First-principles data

CdHgTe2 [Pm, no. 6], neutral point defect V_Cd (site 1 of 3), 24 atoms/cell | LAK | calculated widest gap near the Fermi level 0.403 eV | calculated gap between filled and empty levels 0.000 eV